Q: What does RPBE give for the Cu₂ZrP₂(0001) surface (P3̄m1, #164) (6.1 Å thin film) (remark: doubtful: it includes the strain energy of another functional's geometry)?
A: The surface energy σ is 0.51 J/m².

Q: What does PBE+D4 give for the (001) surface of lautite (CuAsS) (Pnma) (10.7 Å film) (remark: doubtful: it includes the strain energy of another functional's geometry)?
A: The surface energy σ is 1.23 J/m².

Task: estimate the SevenNet-l3i5 (machine-learned potential) result for the (100) surface of α-MgH2 (P42/mnm) (11.2 Å film).
Answer: surface energy σ 0.51 J/m²

Q: What does DFT-PBE give for the PbGeSi₄(112̄0) surface (P3m1, #156) (6.1 Å thin film)?
A: The surface energy σ is 0.70 J/m².

Task: estimate the DFT-PBE result for the CoNiSi₄(101) surface (P4/mmm, #123) (12.3 Å thin film) (remark: doubtful: it includes the strain energy of another functional's geometry).
Answer: surface energy σ 1.31 J/m²

Task: estimate the PBE+D3(BJ) result for the thortveitite-type magnesium diarsenate(110) surface (C2/m, #12) (5.2 Å thin film) (remark: doubtful: it includes the strain energy of another functional's geometry).
Answer: surface energy σ 0.88 J/m²

Q: What does DFT-PBE give for the (11-20) surface of GaInAsBi (R3m) (8.9 Å film)?
A: The surface energy σ is 0.34 J/m².

Task: estimate the RPBE result for the Fe₄Co(100) surface (C2/m, #12) (10.5 Å thin film) (remark: doubtful: it includes the strain energy of another functional's geometry).
Answer: surface energy σ 2.86 J/m²

Q: What does rigid-ion Morse (force field) give for the α-PbO2-type stannic oxide(001) surface (Pbcn, #60) (10.6 Å thin film)?
A: The surface energy σ is 2.02 J/m².

Q: What does DFT-r2SCAN give for the TiNbGeSi₃(100) surface (C2, #5) (6.3 Å thin film)?
A: The surface energy σ is 1.94 J/m².

Q: What does DFT-PBEsol give for the (110) surface of AgO4I (I-42m) (3.7 Å film) (remark: doubtful: it includes the strain energy of another functional's geometry)?
A: The surface energy σ is 0.16 J/m².

Task: estimate the DFT-PBE result for the InAlBAs₃(112̄0) surface (P3m1, #156) (5.9 Å thin film).
Answer: surface energy σ 0.25 J/m²